DFT results

Task: estimate the GGA-PBE result for rhombohedral InCu3O2 (R-3m, #166).
Answer: lowest optical phonon at the zone centre (negative if imaginary) 53.69 cm⁻¹

Task: estimate the PET-OMat-S (machine-learned potential) result for monoclinic MoRuGe2 (P21, #4).
Answer: lowest optical phonon at the zone centre (negative if imaginary) 90.22 cm⁻¹

Task: estimate the PET-OMAD-S (machine-learned potential) result for orthorhombic BiNbTe4 (Pmn21, #31).
Answer: lowest optical phonon at the zone centre (negative if imaginary) 21.10 cm⁻¹

Q: What does GGA-PBE give for CaLaCu4Ge4 (C2/m)?
A: The lowest optical phonon at the zone centre (negative if imaginary) is 53.73 cm⁻¹.

Task: estimate the GGA-PBE result for orthorhombic In2AlAs2Sb (Imm2, #44).
Answer: lowest optical phonon at the zone centre (negative if imaginary) 45.75 cm⁻¹

Task: estimate the EAM (force field) result for trigonal FeCoNi (P3m1, #156).
Answer: lowest optical phonon at the zone centre (negative if imaginary) 114.9 cm⁻¹

Q: What does PET-OMat-S (machine-learned potential) give for monoclinic AgCuAl (C2/m, #12)?
A: The lowest optical phonon at the zone centre (negative if imaginary) is 44.85 cm⁻¹.

Q: What does PET-MAD-S 1.6+D3(BJ) (machine-learned potential) give for rhombohedral CsKBr2 (R-3m, #166)?
A: The lowest optical phonon at the zone centre (negative if imaginary) is 63.20 cm⁻¹.

Q: What does PET-OMat-S (machine-learned potential) give for orthorhombic InGaAlP3 (Imm2, #44)?
A: The lowest optical phonon at the zone centre (negative if imaginary) is 75.29 cm⁻¹.

Q: What does SevenNet-l3i5+D3(BJ) (machine-learned potential) give for ScInO3 (R-3)?
A: The lowest optical phonon at the zone centre (negative if imaginary) is 135.4 cm⁻¹.

Q: What does EAM (force field) give for Co2PdNi2 (I4mm)?
A: The lowest optical phonon at the zone centre (negative if imaginary) is 100.8 cm⁻¹.

Task: estimate the PBE+D3(BJ) result for rhombohedral Hf3S5Se (R3, #146).
Answer: lowest optical phonon at the zone centre (negative if imaginary) 55.97 cm⁻¹

Q: What does EAM (force field) give for tetragonal AuCuAl4 (I422, #97)?
A: The lowest optical phonon at the zone centre (negative if imaginary) is 14.46 cm⁻¹.

Task: estimate the SevenNet-l3i5 (machine-learned potential) result for orthorhombic AgCuAs2S2 (Pmn21, #31).
Answer: lowest optical phonon at the zone centre (negative if imaginary) 27.38 cm⁻¹

Q: What does GGA-PBEsol give for MgCd4SSe4 (Imm2)?
A: The lowest optical phonon at the zone centre (negative if imaginary) is 34.90 cm⁻¹.

Q: What does PET-MAD-S 1.6 (machine-learned potential) give for rhombohedral Al4P3As (R3m, #160)?
A: The lowest optical phonon at the zone centre (negative if imaginary) is 71.10 cm⁻¹.